Q: What does LAK on r2SCAN geometries give for an O vacancy holding two H (charge +1; as H2; the missing O was bonded to 3 Ga; nearest metals Ga at 1.9 Å, Ga at 2.4 Å, Ga at 2.8 Å, Ga at 3.0 Å and Ga at 3.2 Å) in amorphous oxide with a metal composition of In:Ga:Zn = 1:4:1 (remark: not checked against measurements; a learned potential made the glass; this form is never the stable one in HSE06)?
A: The standard deviation of the whole ESR pattern from In, Ga and H hyperfine splittings is 145.1 mT, the standard deviation of the whole ESR pattern from In, Ga and H hyperfine splittings (without the nucleus that adds most) is 10.3 mT and the participation ratio of the spin (as a share of a cell of about 170 atoms) is 0.023.

Q: What does LAK on r2SCAN geometries give for an O vacancy (charge +1; the missing O was bonded to 2 Ga and 1 Zn; nearest metals Ga at 1.6 Å, Ga at 1.8 Å, Zn at 2.0 Å, Zn at 3.1 Å and Ga at 3.7 Å) in a-InGaZnO4 at a low density of 5.24 g/cm³ (remark: not checked against measurements; a learned potential made the glass; this form is never the stable one in HSE06)?
A: The standard deviation of the whole ESR pattern from In, Ga and H hyperfine splittings is 42.0 mT, the standard deviation of the whole ESR pattern from In, Ga and H hyperfine splittings (without the nucleus that adds most) is 23.5 mT and the participation ratio of the spin (as a share of a cell of about 170 atoms) is 0.053.

Task: estimate the r²SCAN result for interstitial H (charge 0; as H on metal; nearest metals Zn at 1.7 Å, In at 2.1 Å, Zn at 3.0 Å, Zn at 3.3 Å and In at 3.4 Å) in amorphous In-Zn-O with In:Zn = 2:1 (remark: not checked against measurements; a learned potential made the glass; the structure isn't a minimum in HSE06; this form is never the stable one in HSE06).
Answer: standard deviation of the whole ESR pattern from In, Ga and H hyperfine splittings 28.3 mT, standard deviation of the whole ESR pattern from In, Ga and H hyperfine splittings (without the nucleus that adds most) 14.7 mT and participation ratio of the spin (as a share of a cell of about 170 atoms) 0.044

Task: estimate the HSE06 on r2SCAN geometries result for an O vacancy (charge +1; the missing O was bonded to 2 Ga and 1 Zn; nearest metals Ga at 1.6 Å, Zn at 1.9 Å, Ga at 2.5 Å, Ga at 3.0 Å and In at 3.5 Å) in amorphous In-Ga-Zn oxide (In:Ga:Zn = 1:3:2) (remark: not checked against measurements; a learned potential made the glass; it may ionize in a larger cell; this form is never the stable one in HSE06).
Answer: standard deviation of the whole ESR pattern from In, Ga and H hyperfine splittings 116.5 mT, standard deviation of the whole ESR pattern from In, Ga and H hyperfine splittings (without the nucleus that adds most) 36.0 mT and participation ratio of the spin (as a share of a cell of about 170 atoms) 0.028